DFT results

- Mg2ScZn (space group I4/mmm), (100) surface, 4.5 Å film: r2SCAN+D3(BJ) (remark: doubtful: it includes the strain energy of another functional's geometry) γ_surf 1.24 J/m2